crystal	symmetry	system	functional	remark	result
Mg3Si2	-	film with its surfaces parallel to the (100) planes, ca. 8 Å thick, outermost magnesium exchanged for indium	TM	-	theoretical band gap 0.0 eV
Rh4CoNi5	C2/m	-	PBEsol+DMFT	-	largest lasting moment of a d shell in the paramagnet 1.176 μB; largest instantaneous moment of a d shell 1.765 μB; mass enhancement of the quasiparticles 1.993
Ti2Se	C2/m	(100) slab, 13.7 Å thick	r²SCAN	-	surface energy 1.0 J/m2
KBaCoH6	F-43m	V_{K}^× center, simulation box of 36 atoms	r²SCAN+rVV10	-	net spin moment of the cell 1 μB; largest spin moment on one atom 0.250 μB
orthorhombic PbO	-	Pd_{Pb} center, 1 out of 16	GGA-PBEsol	doubtful: it includes the strain energy of another functional's geometry	substitution energy 2.6 eV
In3GaAl4N8	P3m1	P substituting for N (site 2 of 8), 1 in 32	HSE	-	theoretical widest gap near the Fermi level 1.138 eV; theoretical gap between filled and empty levels 1.138 eV
Ta6Ga5	P63/mmc	Al substituting for Ga (next to 8 Ta), 1 in 20	GGA-PBEsol	-	substitution energy 0.2 eV
HgZn2O3	Fdd2	(010) slab, 5.1 Å thick	BEEF-vdW	-	ionization energy 6.0 eV
La2Pd2Te	P4/mbm	(100) slab, 3.9 Å thick	GGA-PBEsol	-	density of states within about 0.2 eV of the Fermi level 0.466 states/eV per atom
Pb4Sn2S3Se3	Pmm2	V_{Pb}^× center (site 2 of 4), 24-atom supercell, referenced to the pure elements	PET-OMat-S (machine-learned potential)	-	formation energy 1.4 eV
Hf2WGa2	P4/mbm	W_{Hf}^× center, 30-atom supercell, referenced to the pure elements	r²SCAN+rVV10	doubtful: it includes the strain energy of another functional's geometry	formation energy 1.4 eV
LiIr2AgO6	R3	-	GGA-PBEsol	-	lattice constant a 5.290 Å; lattice constant c 13.08 Å